{"formula": "a-InGaZnO4 cooled at a rate of 270 × 10¹² K/s", "case": "O atom (bonded to 2 In and 2 Ga; 2.80 Å from the defect) at interstitial H (charge -1; as a hydroxyl; nearest metals Ga at 2.3 Å, Ga at 2.6 Å, In at 2.9 Å, Ga at 2.9 Å and Zn at 3.0 Å)", "xc": "LAK on r2SCAN geometries", "remark": "such values missed their lab check; a learned potential made the glass; metals trap two of the electrons, and in HSE06 such forms are almost never as stable as charge +1; includes a lasting rearrangement of the glass", "oxygen-17 quadrupolar coupling C_Q [MHz]": 1.93}